Calculated properties

When RuOsSi$_{2}$ (space group Fm$\bar{3}$m, cubic) is calculated with GGA-PBEsol, the λ⟨ω²⟩ is 106 meV² and the logarithmic average phonon frequency ω$_{log}$ is 18.1 meV. When NaAg2 (space group Fd-3m) is calculated with GGA-PBEsol, the λ⟨ω²⟩ is 28 meV² and the logarithmic average phonon frequency ω$_{log}$ is 9.9 meV. When alpha-WP$_{2}$ is calculated with GGA-PBEsol, the λ⟨ω²⟩ is 292 meV² and the logarithmic average phonon frequency ω$_{log}$ is 24.3 meV. We ran GGA-PBEsol on Nb$_{2}$ReTc (space group Fm$\bar{3}$m, cubic) and found that its λ⟨ω²⟩ is 100 meV², its logarithmic average phonon frequency ω$_{log}$ is 22.7 meV and its thermodynamic critical field H$_{c}$ at 0 K is 0 mT. We ran GGA-PBEsol on C15 CaPd$_{2}$ and found that its λ⟨ω²⟩ is 46 meV² and its logarithmic average phonon frequency ω$_{log}$ is 11.9 meV. When SrMg (space group Pm$\bar{3}$m, cubic) is calculated with GGA-PBEsol, the λ⟨ω²⟩ is 58 meV² and the logarithmic average phonon frequency ω$_{log}$ is 10.6 meV. When rock-salt HfC (space group Fm$\bar{3}$m, cubic) is calculated with GGA-PBEsol, the λ⟨ω²⟩ is 490 meV² and the logarithmic average phonon frequency ω$_{log}$ is 38.5 meV.